Calculated properties

Compound	Space group	System	Theory	Remark	Ionization potential [eV]
SnPtO4	C2/m	sheet, 3 layers	r2SCAN+D3(BJ)	-	7.7
Sb2S3	-	neutral Sb vacancy (3-fold site) in a sheet, 30-atom cell	GGA-PBEsol	doubtful: the cell isn't fully relaxed	5.5
Sb6S4Se2Te3	Cm	free-standing 2D crystal, 1 monolayer	HSE06+D3(BJ)	doubtful	5.3
(010)-oriented InGa3N2As2 surface	Cm	slab thickness = 9.0 Å	HSE	-	4.8
NaHgPS4	I-4	(100) surface, 12.7 Å film	GGA-PBEsol	doubtful: the cells may differ in a second way, such as a distortion that only some of them made, so their differences needn't come from the stated change	5.6
(100)-oriented Pb4AsI5 surface	C2/m	slab thickness = 9.6 Å	TASK	-	5.1
(101)-oriented NaMgSb surface	P4/nmm	slab thickness = 11.8 Å	PBEsol+D3(BJ)	-	4.7
NbOBr2	-	Sb substituting for Nb in a sheet, 1 in 8	GGA-PBEsol	-	5.4
Cu2ZnSiSSe3	Cm	(010) surface, 15.4 Å film	r2SCAN+rVV10	-	5.5
(100)-oriented Rb2NiAs2 surface	Cmcm	slab thickness = 13.5 Å	HSE	-	2.8
AuHS	Aem2	free-standing 2D crystal, 1 monolayer	vdW-DF3-opt2	-	4.7
ordered PtS0.5Se1.5	P21/m	free-standing 2D crystal, 2 monolayers	rVV10	-	5.3
(110)-oriented BeSnSb2 surface	I-42d	slab thickness = 10.7 Å	HSE	-	4.9
HgBr2	P-3m1	sheet, 1 layer	r2SCAN+D3(BJ)	-	7.3
(010)-oriented ordered AlAs0.5Sb0.5 surface	Pmc21	slab thickness = 14.4 Å	r2SCAN+D3(BJ)	-	5.0
stannite Cu2HgSiTe4	I-42m	(100) surface, 9.1 Å film	GGA-PBEsol	-	4.8
(11-20)-oriented ordered Sc0.5In0.5N surface	P3m1	slab thickness = 7.1 Å	GGA-PBEsol	-	4.5
ZrSeTe	P63mc	free-standing 2D crystal, 2 monolayers	r2SCAN+D3(BJ)	-	5.0
(001)-oriented LiTiSi2O6 pyroxene surface	-	slab thickness = 5.0 Å	r²SCAN	-	5.9
Ca4PBr5	C2/m	(010) surface, 8.3 Å film	HSE	-	4.7
(010)-oriented Si3Ge2Sn surface	Cm	H-terminated 8.0 Å slab	DFT-LDA	-	4.6
scandium sesquitelluride (Sc2Te3)	Fddd	(100) slab, slab thickness = 8.1 Å	HSE	-	5.4
(010)-oriented ordered Mg0.2Zn0.8O surface	Immm	slab thickness = 8.5 Å	GGA-PBEsol	-	5.1
(100)-oriented Sr2GeAsSb surface	P-1	slab thickness = 13.5 Å	rVV10	-	3.7